Simulation summary

compound; functional; result
Rh on Ir(111) at 10 Pa and 160 °C; our DFT code (PBE); "E_exch with layer 2 (minimum) -0.02 eV; O + H barrier height 1.04 eV; forward activation energy of the OH + H step 0.81 eV; log10(cleaning time/s) -1.44"
Cu(111) surface under +2% strain at 400 °C and 100 Pa; VASP (RPBE); "E_exch with layer 2 (minimum) 0.00 eV; O + H barrier height 1.05 eV; log10(cleaning time/s) -1.49"
Ag3Pd/Pd(111) at −1% strain, 300 °C, 2 Pa; our DFT code (PBE); "E_exch with layer 2 (minimum) 0.13 eV; O + H barrier height 0.73 eV; log10(cleaning time/s) -2.74"
Pt on Ru(0001) at 10000 Pa and 300 °C; RPBE; "E_exch with layer 2 (minimum) 0.93 eV; O + H barrier height 0.73 eV; forward activation energy of the OH + H step 0.31 eV"
Pd₃Sn/Rh(111) slab strained by +1.5% and held at 250 °C; our DFT code (PBE); "E_exch with layer 2 (minimum) 0.53 eV; ν(M–CO) of atop CO 418 1/cm; desorption temperature (Td) 381 K; CO coverage θ 0.25 ML"
Pt₃Au/Ir(111) slab strained by +1.5% and held at 110 °C; our DFT code (PBE); "E_exch with layer 2 (minimum) 0.79 eV; ν(M–CO) of atop CO 483 1/cm; vibrational frequency of the C–O stretch of CO on the atop site 2070 1/cm"
Pt on Ir(111) at 100 Pa and 250 °C; our DFT code (PBE); "E_exch with layer 2 (minimum) 0.48 eV; O + H barrier height 0.85 eV; forward activation energy of the OH + H step 0.25 eV; log10(cleaning time/s) -3.66"
Pt/Co/Ru(0001) at 25 °C and 1 Pa; RPBE; "E_exch with layer 2 (minimum) 0.44 eV; O + H barrier height 0.51 eV; forward activation energy of the OH + H step 0.14 eV"
Os/Ru(0001) under −0.4% strain at 105 °C and 5 Pa; VASP (RPBE); "E_exch with layer 2 (minimum) -0.20 eV; O + H barrier height 1.52 eV; forward activation energy of the OH + H step 0.91 eV; log10(cleaning time/s) 9.89"
Os(0001), 250 °C, 100 Pa; VASP (RPBE); "E_exch with layer 2 (minimum) 0.00 eV; O + H barrier height 1.48 eV; forward activation energy of the OH + H step 0.95 eV; log10(cleaning time/s) 2.86"
Cu on Ni(111) at 100 Pa and 250 °C; our DFT code (PBE); "E_exch with layer 2 (minimum) 0.28 eV; O + H barrier height 1.16 eV; log10(cleaning time/s) -0.75"
Pt3Pd/Ir(111), 35 °C, 100 Pa; our DFT code (PBE); "E_exch with layer 2 (minimum) 0.45 eV; O + H barrier height 0.89 eV; forward activation energy of the OH + H step 0.31 eV; log10(cleaning time/s) 1.63"
Pd/Pt(111) (ε = +2%, T = 240 °C); RPBE; "E_exch with layer 2 (minimum) -0.02 eV; CO adsorption energy E_ads -1.55 eV"
Pt₃Sn/Pt(111) slab strained by +1.5% and held at 150 °C; RPBE; E_exch with layer 2 (minimum) 0.42 eV
Pt/Rh(111) under −1% strain at 150 °C and 10000 Pa; our DFT code (PBE); "E_exch with layer 2 (minimum) 0.28 eV; O + H barrier height 0.75 eV; forward activation energy of the OH + H step 0.19 eV; log10(cleaning time/s) -3.89"
Os₃Au/Os(0001) under −1.5% strain at 70 °C and 10000 Pa; VASP (RPBE); "E_exch with layer 2 (minimum) 2.26 eV; O + H barrier height 1.44 eV; forward activation energy of the OH + H step 1.06 eV; log10(cleaning time/s) 6.93"
Pt3Ag/Co/Rh(111), 200 °C; VASP (RPBE); "E_exch with layer 2 (minimum) 0.68 eV; ν(M–CO) of atop CO 434 1/cm; desorption temperature (Td) 226 K; CO coverage θ 0.00 ML"
palladium (111) facet at a temperature of 300 °C and a strain of −2%; our DFT code (PBE); "E_exch with layer 2 (minimum) 0.00 eV; CO adsorption energy E_ads -1.97 eV; ν(M–CO) of atop CO 456 1/cm; vibrational frequency of the C–O stretch of CO on the atop site 2062 1/cm"
Pt(111) surface under +2% strain at 140 °C and 100 Pa; our DFT code (PBE); "E_exch with layer 2 (minimum) 0.00 eV; forward activation energy of the OH + H step 0.28 eV; log10(cleaning time/s) 0.40"
Os3Ag/Os(0001) at +1% strain, 300 °C, 1000 Pa; our DFT code (PBE); "E_exch with layer 2 (minimum) 1.99 eV; O + H barrier height 1.91 eV; forward activation energy of the OH + H step 1.24 eV; log10(cleaning time/s) 3.46"
Pd/Pt/Au(111) surface (T = 150 °C); our DFT code (PBE); "E_exch with layer 2 (minimum) -0.07 eV; CO adsorption energy E_ads -2.11 eV; ν(M–CO) of atop CO 482 1/cm; vibrational frequency of the C–O stretch of CO on the atop site 2054 1/cm"
Pt₃Au overlayer on Pt(111) (25 °C, 1000 Pa); RPBE; "E_exch with layer 2 (minimum) 0.39 eV; O + H barrier height 1.03 eV; forward activation energy of the OH + H step 0.29 eV"
Os₃Pd/Os(0001) under −2% strain at 140 °C and 10000 Pa; RPBE; "E_exch with layer 2 (minimum) 1.21 eV; O + H barrier height 1.70 eV; forward activation energy of the OH + H step 0.96 eV"
Rh/Ru(0001) under +2% strain at 200 °C and 10 Pa; our DFT code (PBE); "E_exch with layer 2 (minimum) 0.42 eV; O + H barrier height 1.27 eV; forward activation energy of the OH + H step 0.84 eV; log10(cleaning time/s) 0.13"
rhodium (111) held at 250 °C under a pressure of 100 Pa; our DFT code (PBE); "E_exch with layer 2 (minimum) 0.00 eV; O + H barrier height 1.09 eV; forward activation energy of the OH + H step 0.79 eV; log10(cleaning time/s) -2.90"
Ir3Pd/Ir(111) at +1% strain, 75 °C, 10000 Pa; our DFT code (PBE); "E_exch with layer 2 (minimum) 0.30 eV; O + H barrier height 1.11 eV; forward activation energy of the OH + H step 0.63 eV; log10(cleaning time/s) 2.90"
Cu/Ru(0001) at −1% strain, 200 °C, 10 Pa; VASP (RPBE); "E_exch with layer 2 (minimum) 1.31 eV; O + H barrier height 1.02 eV; log10(cleaning time/s) 0.92"
Pd₃Au/Re(0001) slab strained by −0.5% and held at 180 °C; our DFT code (PBE); "E_exch with layer 2 (minimum) 1.37 eV; CO adsorption energy E_ads -1.16 eV; ν(M–CO) of atop CO 400 1/cm; vibrational frequency of the C–O stretch of CO on the atop site 2050 1/cm"
(111) surface of gold; RPBE; "E_exch with layer 2 (minimum) 0.00 eV; OH adsorption energy minus the scaling prediction 0.10 eV; dissolution potential (E_diss) 1.50 V"
Pt₃Sn/Pd/Ir(111) surface (T = 150 °C); our DFT code (PBE); "E_exch with layer 2 (minimum) -0.10 eV; ν(M–CO) of atop CO 478 1/cm; vibrational frequency of the C–O stretch of CO on the atop site 2066 1/cm"
Pd/Ir/Ru(0001) under −1.5% strain at 25 °C and 10 Pa; RPBE; "E_exch with layer 2 (minimum) 1.00 eV; forward activation energy of the OH + H step 0.55 eV"
Rh/Re/Ir(111) at +1.5% strain, 110 °C; VASP (RPBE); "E_exch with layer 2 (minimum) 0.92 eV; ν(M–CO) of atop CO 432 1/cm; vibrational frequency of the C–O stretch of CO on the atop site 2013 1/cm"